DFT results

When AlRuSbS2 in Pca21 is calculated with r2SCAN+rVV10, the ΔH_f is -0.68 eV per atom.

When strontium calcium tin oxide (SrCaSn2O6) in R-3 is calculated with HSE06 hybrid DFT, the ΔH_f is -2.26 eV per atom.

When osmium technetium nitride (OsTc5N3) in R3m is calculated with r2SCAN meta-GGA, the ΔH_f is -0.15 eV per atom.

We ran r2SCAN meta-GGA on zeta-Ta4C3 in R-3m and found that its ΔH_f is -0.71 eV per atom.

When cubic thorium dioxide is calculated with r2SCAN+U, the ΔH_f is -4.29 eV per atom. As measured, it has a formation enthalpy of -1222 kJ/mol (298 K).

We ran r2SCAN meta-GGA on the Ni-Cu compound Ni8Cu in I4/mmm and found that its ΔH_f is 0.03 eV per atom.

When Li3Zr2TiRh3Sn2Ge in Imm2 is calculated with r2SCAN+rVV10, the ΔH_f is -0.78 eV per atom.

We ran r2SCAN meta-GGA on AuCu3-type ScGa3 and found that its ΔH_f is -0.51 eV per atom.

We ran r2SCAN+rVV10 on Ga3Bi in Pbcm and found that its ΔH_f is 0.01 eV per atom.

We ran r2SCAN meta-GGA on BaPt2Ag in R-3m and found that its ΔH_f is -0.51 eV per atom.

We ran r2SCAN meta-GGA on gadolinium yttrium oxide (Gd3YO6) in Ia-3 and found that its ΔH_f is -3.76 eV per atom.

We ran r2SCAN+U on Rh2WO6 in P312 and found that its ΔH_f is -1.50 eV per atom.

We ran r2SCAN+rVV10 on palladium dioxide (PdO2) in Pbcn and found that its ΔH_f is -0.48 eV per atom.

We ran DFT (PBEsol) on sodium thallium sulfide (NaTlS) in Pnma and found that its ΔH_f is -0.66 eV per atom.

We ran r2SCAN0 on rubidium yttrium hafnium oxide (RbYHf2O6) in P2/m and found that its ΔH_f is -3.48 eV per atom.

When Al2WSiON4 in P3m1 is calculated with r2SCAN+rVV10, the ΔH_f is -1.59 eV per atom.

When ZnSn2TeO8 in C2/m is calculated with r2SCAN meta-GGA, the ΔH_f is -1.55 eV per atom.

We ran r2SCAN meta-GGA on strontium platinum oxide (SrPt3O4) in Pm-3n and found that its ΔH_f is -1.21 eV per atom.

When the K-Hg compound KHg in P-1 is calculated with r2SCAN meta-GGA, the ΔH_f is -0.27 eV per atom. In the lab, KHg (P-1) shows a formation enthalpy of -13.4 kcal/mol (triclinic, 298 K).

When Ir3OsP3Te3Se2 in R3 is calculated with r2SCAN+rVV10, the ΔH_f is -0.44 eV per atom.

When W15Te6Se14S10 in P-6 is calculated with HSE06+D3, the ΔH_f is -0.59 eV per atom.

We ran HSE06 hybrid DFT on In2Si3TeO12 in P2 and found that its ΔH_f is -2.06 eV per atom.

We ran r2SCAN meta-GGA on LiAlSb4O8 in P-4b2 and found that its ΔH_f is -1.85 eV per atom.

We ran r2SCAN+U on iron indium oxide (FeIn3O6) in Ia-3 and found that its ΔH_f is -1.84 eV per atom.

We ran r2SCAN+rVV10 on LiGaGeSi4As2 in P3m1 and found that its ΔH_f is -0.18 eV per atom.

When copper indium selenide (CuIn7Se10) in P1 is calculated with r2SCAN meta-GGA, the ΔH_f is -0.62 eV per atom.

We ran HSE06 hybrid DFT on Mg7CdO8 in R-3m and found that its ΔH_f is -2.55 eV per atom.

When molybdenum ruthenium germanide (MoRuGe) in F-43m is calculated with r2SCAN meta-GGA, the ΔH_f is -0.15 eV per atom.

When potassium lithium tin telluride (KLiSn2Te3) in P63/mmc is calculated with r2SCANh, the ΔH_f is -0.67 eV per atom.

We ran r2SCAN meta-GGA on RuPt5 in P4/mmm and found that its ΔH_f is -0.01 eV per atom.

We ran r2SCAN meta-GGA on lithium zinc oxide (Li6Zn13O16) in P-43n and found that its ΔH_f is -1.70 eV per atom.

We ran r2SCAN meta-GGA on sodium gadolinium titanium oxide (NaGdTi2O6) in Cmcm and found that its ΔH_f is -3.29 eV per atom.